First-principles data

[r2SCAN meta-GGA] Mg₂ScSn (P4/mmm), Sn-site Bi, 1 in 8: density of states within about 0.4 eV of the Fermi level = 0.392 states/eV per atom
[r2SCAN meta-GGA] ZrNbW₂N₄ (P-6m2): density of states within about 0.4 eV of the Fermi level = 0.250 states/eV per atom
[DFT (PBEsol)] LaY₂In (I-4m2), neutral vacant In site, 36-atom cell: density of states within about 0.4 eV of the Fermi level = 1.226 states/eV per atom
[HSE12s] TaNb₂WC₃ (R3m), neutral W-on-Ta antisite defect, 28-atom cell: density of states within about 0.4 eV of the Fermi level = 0.367 states/eV per atom
[r2SCAN meta-GGA] Hf₂Ge (I4/mcm): density of states within about 0.4 eV of the Fermi level = 0.385 states/eV per atom
[DFT (PBEsol)] Ti₄CuSi₄ (C2/m): density of states within about 0.4 eV of the Fermi level = 0.481 states/eV per atom
[DFT-LDA] Au₃Sn₃Bi (R-3): density of states within about 0.4 eV of the Fermi level = 0.417 states/eV per atom
[LDA+SOC] BaCaZn₂Ga₂ (P-3m1), neutral vacant Zn site, 24-atom cell: density of states within about 0.4 eV of the Fermi level = 0.560 states/eV per atom
[DFT (PBEsol)] Ir3Si2 (P-3m1): density of states within about 0.4 eV of the Fermi level = 0.203 states/eV per atom
[GAM] W₂TiMoS₈ (Pmm2): density of states within about 0.4 eV of the Fermi level = 0.288 states/eV per atom
[HSE06 hybrid DFT] Ti₅Pt₃ (P6₃/mcm), neutral vacant Ti site (8-fold site), 32-atom cell: density of states within about 0.4 eV of the Fermi level = 0.580 states/eV per atom
[mTASK] Nb₂CrFe₃ (R-3m): density of states within about 0.4 eV of the Fermi level = 1.177 states/eV per atom
[HSE06 hybrid DFT] Y₂Pt₄NiGa₃ (C222): density of states within about 0.4 eV of the Fermi level = 0.385 states/eV per atom
[vdW-DF3-opt2] WPt₆Cu (P4/mmm), Pt-site Pd (next to 4 Cu and 8 Pt), 1 in 24: density of states within about 0.4 eV of the Fermi level = 0.730 states/eV per atom
[DFT (PBEsol)] FePt₃ (P4/mmm), Fe-site Ni, 1 in 8 (remark: doubtful): density of states within about 0.4 eV of the Fermi level = 1.012 states/eV per atom, spin polarisation near the Fermi level = -7.34 %, net spin moment of the cell = 5.587 μB, largest spin moment on one atom = 3.288 μB
[DFT-LDA] Zr₂NiAsP (P6₃/mmc): density of states within about 0.4 eV of the Fermi level = 0.286 states/eV per atom